| crystal | symmetry | system | theory | remark | result |
|---|---|---|---|---|---|
| Sr2Al2O5 | No. 12 | - | PBEsol | - | frequency of the lowest Γ-point optical mode (negative values denote imaginary frequencies) 106.4 cm⁻¹; average electronic part of the relative permittivity 3.515; orientation-averaged phonon thermal conductivity at room temperature 4.961 W/(m K); directionally averaged lattice thermal conductivity at room temperature without isotope scattering 4.969 W/(m K); static refractive index n(0) averaged over directions 1.875 |
| Bi2O2Te | I4/mmm | +1% uniaxial strain along [001] | r2SCAN | - | frequency of the lowest Γ-point optical mode (negative values denote imaginary frequencies) 20.29 cm⁻¹ |
| TiWPtAl3 | No. 38 | - | PBEsol | - | frequency of the lowest Γ-point optical mode (negative values denote imaginary frequencies) 113.7 cm⁻¹; λep 0.222; electron mean free path at room temperature 8.054 nm |
| Ba4Mg2BiAsSb2 | No. 6 | - | r2SCAN | - | frequency of the lowest Γ-point optical mode (negative values denote imaginary frequencies) 41.83 cm⁻¹ |
| CuAgSe4O10 | P-1 | - | r2SCAN+D3(BJ) | - | frequency of the lowest Γ-point optical mode (negative values denote imaginary frequencies) 61.16 cm⁻¹ |
| MgCoGe | No. 129 | under biaxial strain of +1.5% in the (001) plane | PET-OMAD-S (machine-learned potential) | - | frequency of the lowest Γ-point optical mode (negative values denote imaginary frequencies) 138.0 cm⁻¹ |
| Pd3Ag | No. 221 | - | EAM (force field) | - | frequency of the lowest Γ-point optical mode (negative values denote imaginary frequencies) 126.7 cm⁻¹ |
| B2NP | No. 115 | under biaxial strain of -2% in the (001) plane | r2SCAN | - | frequency of the lowest Γ-point optical mode (negative values denote imaginary frequencies) 431.9 cm⁻¹; orientation-averaged phonon thermal conductivity at room temperature 156.8 W/(m K); lattice thermal conductivity perpendicular to the c axis at room temperature 157.1 W/(m K); lattice thermal conductivity in the c direction at room temperature 156.1 W/(m K); directionally averaged lattice thermal conductivity at room temperature without isotope scattering 168.2 W/(m K) |
| Ga2Al5P4Bi3 | No. 160 | - | r2SCAN | metallic, and in good metals electrons carry most of the heat; the lattice part leaves out scattering by electrons, so may be too high | frequency of the lowest Γ-point optical mode (negative values denote imaginary frequencies) 26.53 cm⁻¹; orientation-averaged phonon thermal conductivity at room temperature 10.43 W/(m K); lattice thermal conductivity perpendicular to the c axis at room temperature 13.54 W/(m K); directionally averaged lattice thermal conductivity at room temperature without isotope scattering 10.48 W/(m K) |
| Ti2Pt2NiCuAl2 | No. 115 | - | MACE-MPA-0 (machine-learned potential) | - | frequency of the lowest Γ-point optical mode (negative values denote imaginary frequencies) -53.98 cm⁻¹ |
| Rb2LuScS4 | P2/m | - | r2SCAN | - | frequency of the lowest Γ-point optical mode (negative values denote imaginary frequencies) 65.60 cm⁻¹; average electronic part of the relative permittivity 4.822; static refractive index n(0) averaged over directions 2.196 |
| ordered Ga0.6Al0.4P0.2As0.8 | No. 160 | - | GFN1-xTB (tight binding) | - | frequency of the lowest Γ-point optical mode (negative values denote imaginary frequencies) 38.04 cm⁻¹ |
| ZrTi2N3 | No. 187 | - | PET-OMAD-S (machine-learned potential) | - | frequency of the lowest Γ-point optical mode (negative values denote imaginary frequencies) 83.36 cm⁻¹ |
| CsK2F3 | No. 164 | - | PBEsol | - | frequency of the lowest Γ-point optical mode (negative values denote imaginary frequencies) 58.88 cm⁻¹ |
| NbP | No. 62 | keeping the WP lattice | r2SCAN | - | frequency of the lowest Γ-point optical mode (negative values denote imaginary frequencies) 144.1 cm⁻¹ |
| BaCdSe2O6 | No. 148 | keeping the BaSrSe2O6 lattice | SevenNet-0+D3(BJ) (machine-learned potential) | - | frequency of the lowest Γ-point optical mode (negative values denote imaginary frequencies) 52.06 cm⁻¹ |
| BaCuBiSe3 | No. 11 | - | r2SCAN | - | frequency of the lowest Γ-point optical mode (negative values denote imaginary frequencies) 37.06 cm⁻¹ |
| CdPbGeO4 | Pmc21 | - | PBEsol | - | frequency of the lowest Γ-point optical mode (negative values denote imaginary frequencies) 54.62 cm⁻¹ |
| LaYInZn | No. 216 | - | PBEsol | - | frequency of the lowest Γ-point optical mode (negative values denote imaginary frequencies) 91.13 cm⁻¹ |
| Sc2RuNi | No. 123 | pressure: 5 GPa | HSE06 | - | frequency of the lowest Γ-point optical mode (negative values denote imaginary frequencies) 152.2 cm⁻¹ |
| 1T-ZrTe2 | No. 164 | - | HSE06+D3(BJ) | - | frequency of the lowest Γ-point optical mode (negative values denote imaginary frequencies) 109.1 cm⁻¹ |
| Mg3ZnSe4 | R-3m | - | PBEsol | - | frequency of the lowest Γ-point optical mode (negative values denote imaginary frequencies) 52.19 cm⁻¹ |
| Ti4GaIn | P-6m2 | - | PET-MAD-S 1.6 (machine-learned potential) | - | frequency of the lowest Γ-point optical mode (negative values denote imaginary frequencies) 55.40 cm⁻¹ |
| Ca3InO | No. 221 | - | SevenNet-0 (machine-learned potential) | - | frequency of the lowest Γ-point optical mode (negative values denote imaginary frequencies) 92.13 cm⁻¹ |
| AgNCO | No. 11 | under biaxial strain of +1% in the (001) plane | HSE06+D3 | - | frequency of the lowest Γ-point optical mode (negative values denote imaginary frequencies) 39.85 cm⁻¹ |
| Al2RuPd | No. 225 | keeping the Hf2RuPd lattice | HSE06 | - | frequency of the lowest Γ-point optical mode (negative values denote imaginary frequencies) 70.97 cm⁻¹ |
| Cu2MnSiS3Te | No. 8 | - | PET-OMat-S (machine-learned potential) | not the ground state | frequency of the lowest Γ-point optical mode (negative values denote imaginary frequencies) 56.10 cm⁻¹ |
| AgCuZnPbSe4 | I-4 | - | r2SCAN | - | frequency of the lowest Γ-point optical mode (negative values denote imaginary frequencies) 41.26 cm⁻¹; orientation-averaged phonon thermal conductivity at room temperature 2.572 W/(m K); lattice thermal conductivity perpendicular to the c axis at room temperature 2.537 W/(m K); lattice thermal conductivity in the c direction at room temperature 2.642 W/(m K); directionally averaged lattice thermal conductivity at room temperature without isotope scattering 2.582 W/(m K) |
| ordered Sn0.25Ge1.75C | No. 156 | +0.5% [11-20] uniaxial strain | r2SCAN | - | frequency of the lowest Γ-point optical mode (negative values denote imaginary frequencies) 45.53 cm⁻¹ |
| InB6P7 | No. 44 | - | MACE-MPA-0 (machine-learned potential) | - | frequency of the lowest Γ-point optical mode (negative values denote imaginary frequencies) 54.71 cm⁻¹ |
| ordered Ge0.5Si0.5C | No. 115 | under biaxial strain of +1.2% in the (001) plane | r2SCAN | - | frequency of the lowest Γ-point optical mode (negative values denote imaginary frequencies) 292.0 cm⁻¹; orientation-averaged phonon thermal conductivity at room temperature 212.8 W/(m K); lattice thermal conductivity perpendicular to the c axis at room temperature 232.8 W/(m K); lattice thermal conductivity in the c direction at room temperature 173.0 W/(m K); directionally averaged lattice thermal conductivity at room temperature without isotope scattering 313.1 W/(m K) |
| FeAlO4 | P21/c | on the lattice of RuAlO4 | PBEsol | - | frequency of the lowest Γ-point optical mode (negative values denote imaginary frequencies) 109.1 cm⁻¹ |